PBEsol run on BaCaAg3 in Cmcm finished: net magnetization = 0.00 μ_B/atom
r2SCAN+rVV10 run on Ba2SbH in No. 166 finished: net magnetization = 0.00 μ_B/atom
r²SCAN run on Y4ZnSi3 in No. 25 (remark: the magnetic order is undecided) finished: net magnetization = 0.01 μ_B/atom
r2SCANh run on ZnSn7Nb8O28 in No. 5 finished: net magnetization = 0.00 μ_B/atom
r²SCAN run on ErPt2Cu in P4/mmm (remark: 4f moments left out) finished: net magnetization = 0.00 μ_B/atom
r2SCAN+rVV10 run on CaCu3Se3 in No. 148 finished: net magnetization = 0.00 μ_B/atom
r2SCANh run on LaBi15O24 in P1 finished: net magnetization = 0.00 μ_B/atom
r²SCAN run on NaInSnO4 in No. 62 finished: net magnetization = 0.00 μ_B/atom
r²SCAN run on Na2GeS3 in P21/c finished: net magnetization = 0.00 μ_B/atom
r²SCAN run on Ba4Cu2Sc2O9 in No. 47 (remark: the magnetic order is undecided) finished: net magnetization = 0.03 μ_B/atom
r²SCAN run on Mn2CoB2 in No. 65 finished: net magnetization = 1.39 μ_B/atom
r²SCAN run on K2ZnTe2 in No. 72 finished: net magnetization = 0.00 μ_B/atom
r²SCAN run on BaCrReO6 in No. 149 finished: net magnetization = 0.00 μ_B/atom
r2SCAN+rVV10 run on PbSn4Te5 in No. 139 finished: net magnetization = 0.00 μ_B/atom
r²SCAN run on orthorhombic MnCoSi in Pnma finished: net magnetization = 1.32 μ_B/atom
r2SCAN+rVV10 run on Mg6Ge2Si in No. 71 finished: net magnetization = 0.00 μ_B/atom